MoW$_2$Nb$_2$ (Fmm2, No. 42) by r²SCAN+SOC -> computed band gap 0.00 eV